Calculated properties

We ran r2SCAN meta-GGA on Pd8SnGe2 (Immm) and found that its shortest Pd–Ge bond length is 2.53 angstrom and its shortest Pd–Sn bond length is 2.69 angstrom.
We ran r2SCAN meta-GGA on tetragonal NiCuZn<sub>2</sub> (P4/mmm) and found that its elastic stiffness C11 is 207 GPa, its elastic stiffness C12 is 96.8 GPa, its elastic stiffness C13 is 144 GPa, its elastic stiffness C33 is 157 GPa, its elastic stiffness C44 is 101 GPa and its elastic stiffness C66 is 52.3 GPa.
When Y2AuSn (Amm2) is calculated with r2SCAN meta-GGA, the Y 4d orbital occupancy per atom is 2.0, the centre of gravity of the occupied Y 4d states with respect to the Fermi energy is -2.17 eV, the Au 5d orbital occupancy per atom is 9.5, the centre of gravity of the occupied Au 5d states with respect to the Fermi energy is -5.00 eV, the Sn 5s orbital occupancy per atom is 1.4 and the centre of gravity of the occupied Sn 5s states with respect to the Fermi energy is -7.64 eV.
We ran r2SCAN meta-GGA on the 99Ru Mössbauer spectrum of orthorhombic ScVRu (Cmcm) and found that its isomer shift (IS) at the Ru site relative to Ru metal is 0.04 mm/s, its Mössbauer quadrupole coupling of ruthenium is -0.19 mm/s, its principal EFG component V<sub>zz</sub> at the Ru site is -2.46 ×10²¹ V/m² and its η of the EFG at Ru is 0.32.
When monoclinic Ca<sub>4</sub>PAt<sub>5</sub> (C2/m) is calculated with r2SCAN+rVV10, the P 3p orbital occupancy per atom is 5.0, the mean energy of the filled phosphorus 3p states measured from the valence band edge is -0.54 eV, the At 6p orbital occupancy per atom is 5.7 and the mean energy of the filled astatine 6p states measured from the valence band edge is -2.03 eV.
We ran r2SCAN+rVV10 shifted to the HSE06 gap on TaPNCl7 (P21/c) and found that its refractive index extrapolated to infinite wavelength is 1.89, its ε<sub>inf</sub> is 3.59, its refractive index at 589 nm is 1.95, its optical birefringence (λ → ∞) is 0.022, its birefringence Δn at 589 nm is 0.027 and its reciprocal dispersive power is 22.
When BaSrPt10 (Pmmm) is calculated with r2SCAN meta-GGA, the unscreened plasma energy of the conduction electrons is 4.54 eV, the minimum unscreened plasma energy over polarizations is 4.20 eV, the energy of the lowest plasmon mode is 22.60 eV, the −ε<sub>1</sub>/ε<sub>2</sub> at 633 nm is 0.31, the solar absorptance of an opaque sample is 34 % and the VLT (10 nm film) is 20 %.
We ran HSE06 hybrid DFT on monoclinic C<sub>16</sub>H<sub>6</sub>S<sub>6</sub> (C2/c) and found that its calculated E<sub>g</sub>^dir is 2.31 eV and its bandgap calculated with spin–orbit coupling (SOC) is 2.06 eV.
When Ba3ZnRu2O9 (P63/mmc) is calculated with HSE06 hybrid DFT, the calculated bandgap energy is 2.71 eV.
When orthorhombic Sc<sub>5</sub>MoRu<sub>6</sub> (Immm) is calculated with r2SCAN meta-GGA, the DOS at E<sub>F</sub> is 0.45 per eV per atom.
We ran r2SCAN meta-GGA on hexagonal Ni<sub>4</sub>AlAs<sub>3</sub> (P-6m2) and found that its Ni 3d projected DOS at the Fermi level (states/eV per Ni atom) is 0.71, its Al 3p projected DOS at the Fermi level (states/eV per Al atom) is 0.21, its As 4s projected DOS at the Fermi level (states/eV per As atom) is 0.065 and its As 4p projected DOS at the Fermi level (states/eV per As atom) is 0.44.
We ran r2SCAN meta-GGA on cubic YRhCu<sub>4</sub> (F-43m) and found that its principal EFG component V<sub>zz</sub> at the Y site is 0.00 ×10²¹ V/m², its principal EFG component V<sub>zz</sub> at the Rh site is 0.00 ×10²¹ V/m², its principal EFG component V<sub>zz</sub> at the Cu site is -1.61 ×10²¹ V/m², its η of the EFG at Cu is 0.00, its magnitude of the Cu quadrupole coupling constant is 8.55 MHz and its Cu NQR frequency ν<sub>NQR</sub> (highest line) is 4.27 MHz.